Within HSEsol, Li_Zn-H_i in indium gallium zinc oxide (InGaZnO4) (P2/m, no. 10) (cation-ordered structure, lowest-energy configuration for each charge state) (remark: not checked against measurements) is found to have a V_rel (q = +1, EF = VBM) of 2.6 Å³ and a V_rel (q = +1, EF = CBM) of 6.3 Å³.
Within LAK on r²SCAN geometries, the 12 In atoms in amorphous In-Ga-Zn oxide (In:Ga:Zn = 1:1:4) (defect-free, quenched sample 1) (remark: such values missed their lab check, which had only other elements; a learned potential made the glass) is found to have an absolute indium-115 quadrupolar coupling C_Q averaged over all indium atoms of 193 MHz and a mean abs(C_Q) of ¹¹⁵In (9 sites, In–O CN = 5) of 200 MHz.